compound	symmetry	system	theory	lowest thermodynamically stable charge state [e]
Mg3CdTe4	P-43m, no. 215	Nb at the Cd position, ordered alloy	HSE06	0.00